First-principles data

gaseous Si(CF3), name: (trifluoromethyl)silicon by binary-encounter-Bethe (BEB) theory on Hartree-Fock orbitals with an ωB97M-V threshold (remark: not checked against measurements) -> total ionization cross section at an incident electron energy of 70 eV 7.22 Å², total ionization cross section at an incident electron energy of 100 eV 7.37 Å², total ionization cross section at an incident electron energy of 200 eV 6.34 Å², total ionization cross section at an incident electron energy of 500 eV 4.02 Å², total ionization cross section at an incident electron energy of 1000 eV 2.52 Å²